1. AlH(CH3) adsorbed on Al-terminated γ-TiAl(110) precovered with 4.4 N(CH3)2 per nm², 1.37 nm² cell: RPBE//rev-vdW-DF2 (remark: the same calculation in rev-vdW-DF2 missed its lab check on clean surfaces; the layer rearranges into a higher form than its reference, and a lower one may exist) formation energy relative to Al(s) and CH₄(g) 0.24 eV, ΔΔE_ads vs. clean surface (positive = weaker binding) 0.22 eV
2. Co (P6₃/mmc), free-standing (0001) slab, 0.79 nm thick,, 4 atomic layers, with 9.6 N atoms/nm² adsorbed in an ordered layer on the top face, 300 K, current along [1-100]: RPBE on rescaled PBEsol geometries (remark: not checked against measurements; a lower magnetic state may have been missed) width-normalized ballistic conductance at ΔE_F = -0.2 eV 10.3 G₀/nm, width-normalized ballistic conductance at ΔE_F = -0.1 eV 10.1 G₀/nm, width-normalized ballistic conductance at ΔE_F = +0.1 eV 10.5 G₀/nm, width-normalized ballistic conductance at ΔE_F = +0.2 eV 10.5 G₀/nm